Calculated properties

* O-vacancy defect near the interface of an amorphous La2O3 film on amorphous SiO2, 0.8 Å into the amorphous La2O3 from interface 2, at a site bonded to 3 La + 1 Si: HSE06 hybrid DFT (remark: one site in one model; the defect moves or rebonds away from this site; this method missed its lab check) isotropic HFCC (139La) of the atom with the largest spin population, charge state +1 444.8 MHz